First-principles data

Crystal  Symmetry  System  Method  Remark  Result
α-arsenic telluride  -  substitutional F impurity at the Te site (F_Te), 4i lattice site, nearest-neighbour shell of 3 As atoms, mean separation 2.82 Å  HSE06  spin-orbit coupling matters here, and is left out; this method missed its lab check  transition level above valence band (+1/-1) 0.52 eV; transition level below conduction band (+1/-1) 0.24 eV
4H-SiC  P63mc  interstitial Ag  G0W0 from r2SCAN + r2SCAN relaxation energies  a lower state may be missing; less sure for a partly filled d or f shell; the host's gap may be too narrow; not converged with the cell's size; not checked against measurements  transition level above valence band (+2/+1) 0.32 eV
silicon (Si)  -  single vacancy paired with interstitial H (V_Si–H_i), total spin moment of 0 μB in the +1 charge state and 1 μB in the 0 charge state  HISS  this method missed its lab check  transition level above valence band (+1/0) 0.31 eV; transition level below conduction band (+1/0) 1.12 eV
rutile magnesium fluoride  P42/mnm  substitutional Cl impurity at the F site (Cl_F)  HSE06  the carriers may be the host's own; a charge may not be stable; the host's gap may be too narrow  transition level above valence band (+2/+1) 1.06 eV; transition level below conduction band (+2/+1) 8.41 eV
HZO (HfZrO4)  Cmmm  substitutional Si impurity at the O site (Si_O), at the 4g position coordinated by 1 Hf and 2 Zr atoms, mean bond length 2.10 Å  HSE06  an unsure finite-size correction; the host's gap may be too narrow  transition level above valence band (+6/+4) 2.94 eV; transition level below conduction band (+6/+4) 2.38 eV
an extra Ir atom in organosilicate glass (SiCOH) with two methyl groups to three Si  -  mean over cells' lowest sites  r2SCAN  not checked against measurements; the glass is a bond-switching model; inside a band  transition level above valence band (+2/+1) -0.47 eV
cubic diamond (C)  -  manganese on a lattice site, in its lowest form at each charge  r2SCAN  -  transition level above valence band (+1/0) 1.02 eV; pressure coefficient of the transition level's height above the valence band (+1/0) -1 meV/GPa; pressure coefficient of the transition level's depth below the conduction band (+1/0) 6 meV/GPa
an adatom of H on free-standing monolayer GaTe  -  -  r2SCAN+rVV10  the same atoms are lower as another defect; such values missed their lab check  transition level above valence band (+1/0) 1.10 eV; transition level below conduction band (+1/0) 0.74 eV; transition level relative to the vacuum level (+1/0) -4.43 eV; transition level above valence band (0/-1) 1.53 eV; transition level below conduction band (0/-1) 0.32 eV; transition level relative to the vacuum level (0/-1) -4.01 eV
hexagonal lanthanum oxide  P-3m1  substitutional Mo impurity at the La site (Mo_La)  G0W0 from r2SCAN + r2SCAN relaxation energies  less sure for a partly filled d or f shell; r2SCAN misplaces the host's 4f levels; the host's gap may be too narrow; not converged with the cell's size; not checked against measurements  transition level above valence band (+3/+2) 2.41 eV
1T-HfS2 (monolayer, free-standing), defect: Cu adatom  -  -  HSE06  a shallow level, mostly set by the cell's size; depends on the cell's size; such values missed their lab check  transition level above valence band (+1/0) 1.89 eV; transition level below conduction band (+1/0) 0.29 eV; transition level relative to the vacuum level (+1/0) -5.17 eV
c-boron nitride  -  interstitial Cu (Cu_i)  DD-RSH-CAM  a lower state may be missing; not converged with the cell's size; less sure for a partly filled d or f shell; this method missed its lab check  transition level above valence band (+1/-1) 4.58 eV; transition level below conduction band (+1/-1) 1.96 eV
tetragonal BaTiO3  P4mm  Ge on Ba's site  r2SCAN with HSE06 band edges  the perfect host is probably unstable at 0 K; a charge may not be stable; the host's gap is unsure  transition level above valence band (+2/+1) 1.53 eV; transition level below conduction band (+2/+1) 1.78 eV; transition level above valence band (+1/0) 1.74 eV; transition level below conduction band (+1/0) 1.57 eV
an extra Zn atom in amorphous SiO2 of low density  -  mean over cells' lowest sites  HSE06 on r2SCAN geometries  not checked against measurements; the glass is a bond-switching model  transition level above valence band (+2/0) 3.05 eV
bixbyite indium oxide  -  In-site vacancy (V_In), most stable geometry for each charge state  HSE06  its two charges lie on unlike sites or axes; not checked against measurements  transition level above valence band (0/-3) 2.09 eV
cristobalite-like germanium diselenide  I-42d  interstitial Cl (Cl_i)  HSE06  a lower state may be missing; the host's gap may be too narrow; this method missed its lab check  transition level above valence band (+1/-1) 1.47 eV; transition level below conduction band (+1/-1) 1.01 eV
zinc telluride (ZnTe)  -  substitutional Ru impurity at the Zn site (Ru_Zn)  HSE06  spin-orbit coupling matters here, and is left out; less sure for a partly filled d or f shell  transition level above valence band (+1/0) 0.50 eV; transition level below conduction band (+1/0) 1.82 eV; transition level above valence band (0/-1) 1.02 eV; transition level below conduction band (0/-1) 1.30 eV
W on S's site in free-standing monolayer WSSe (Janus 2H)  -  -  r2SCAN+rVV10 + SOC  such values missed their lab check  transition level above valence band (0/-1) 1.31 eV; transition level below conduction band (0/-1) 0.27 eV; transition level relative to the vacuum level (0/-1) -4.12 eV
zinc-blende cadmium sulfide  -  interstitial Cu (Cu_i)  r2SCAN with HSE06 band edges + a hydrogenic model with r2SCAN's band mass  a lower state may be missing; less sure for a partly filled d or f shell  transition level above valence band (+1/0) 2.08 eV; transition level below conduction band (+1/0) 0.03 eV
zinc oxide (ZnO)  -  substitutional F impurity at the O site (F_O)  DD-RSH-CAM + a hydrogenic model with r2SCAN's band mass  the host's gap may be too wide; this method missed its lab check  transition level above valence band (+1/0) 3.91 eV; transition level below conduction band (+1/0) 0.03 eV
an adatom of Pd on free-standing monolayer 2H-MoS2  -  -  rev-vdW-DF2  such values missed their lab check  transition level above valence band (+1/0) -0.25 eV; transition level below conduction band (+1/0) 1.98 eV; transition level relative to the vacuum level (+1/0) -6.41 eV
2H-tungsten diselenide  -  substitutional Pt impurity at the W site (Pt_W)  HSE06  spin-orbit coupling matters here, and is left out; less sure for a partly filled d or f shell; a charge may not be stable  transition level above valence band (-1/-2) 1.42 eV; transition level below conduction band (-1/-2) 0.09 eV
tungstenite (tungsten disulfide)  P63/mmc  substitutional Mn impurity at the W site (Mn_W)  G0W0 from r2SCAN + r2SCAN+rVV10 relaxation energies  less sure for a partly filled d or f shell; not converged with the cell's size; not checked against measurements  transition level above valence band (+1/0) 0.38 eV
β-silicon nitride  -  substitutional C impurity at the N site (C_N), N site, CN = 3 (Si), d_avg = 1.73 Å, M = 1 μB (q = 0), 0 μB (q = -1), metastable at q = -1  DD-r2SCAN  -  transition level above valence band (0/-1) 3.13 eV; transition level below conduction band (0/-1) 3.82 eV
gallium nitride (GaN)  -  substitutional F impurity at the N site paired with a Ga-site vacancy (F_N–V_Ga), total spin moment of 1 μB in the 0 charge state and 0 μB in the -1 charge state  r2SCAN  this method missed its lab check  transition level above valence band (0/-1) 1.06 eV; transition level below conduction band (0/-1) 1.30 eV
monoclinic hafnium oxide  P21/c  interstitial N (N_i), most stable geometry for each charge state  DD-r2SCAN  not checked against measurements  transition level above valence band (+3/+2) 1.16 eV; pressure coefficient of the transition level's height above the valence band (+3/+2) -15 meV/GPa; pressure coefficient of the transition level's depth below the conduction band (+3/+2) 23 meV/GPa
bixbyite scandium oxide  -  substitutional La impurity at the Sc site (La_Sc), at the 8a Wyckoff position with 6 O nearest neighbours, average distance 2.12 Å  DD-RSH-CAM  less sure for a partly filled d or f shell; the host's gap may be too wide  transition level above valence band (+1/0) 1.41 eV; transition level below conduction band (+1/0) 5.87 eV
LiNbO3-type lithium tantalate  -  substitutional As impurity at the Li site (As_Li)  HSE06  the host's gap is unsure  transition level above valence band (+4/+2) 2.98 eV; transition level below conduction band (+4/+2) 2.51 eV
B-Ta2O5  C2/c  W on Ta's site  G0W0 from r2SCAN + r2SCAN relaxation energies  spin-orbit coupling matters here, and is left out; less sure for a partly filled d or f shell; the host's gap is unsure; not converged with the cell's size; not checked against measurements  transition level above valence band (+1/0) 3.74 eV
alpha-quartz SiO2  P3221  interstitial Si, net spin 0 μB at charge +4 and 1 μB at charge +3, in a metastable form at charge +3  DD-r2SCAN  one charge is never the lowest (negative U); an unsure charge correction  transition level above valence band (+4/+3) 4.75 eV; transition level below conduction band (+4/+3) 5.83 eV
monoclinic zirconia  -  substitutional Au impurity at the Zr site (Au_Zr), most stable geometry for each charge state  HSE06  not checked against measurements  transition level above valence band (+1/-1) 1.39 eV; pressure coefficient of the transition level's height above the valence band (+1/-1) 12 meV/GPa; pressure coefficient of the transition level's depth below the conduction band (+1/-1) -16 meV/GPa
CuAu-I GaAlAs2  -  substitutional P impurity at the Ga site (P_Ga), ordered alloy  r2SCAN with HSE06 band edges  -  transition level above valence band (+2/+1) 0.67 eV; transition level below conduction band (+2/+1) 1.18 eV; transition level above valence band (+1/0) 1.11 eV; transition level below conduction band (+1/0) 0.73 eV; transition level above valence band (0/-1) 1.62 eV; transition level below conduction band (0/-1) 0.22 eV
interstitial In in a-SiCN:H with 39 at.% H  -  averaged over the lowest-energy site in each cell  DD-PBE0 on r2SCAN geometries  not checked against measurements; the glass is a bond-switching model  transition level above valence band (+3/+1) 0.54 eV; transition level above valence band (+1/0) 3.42 eV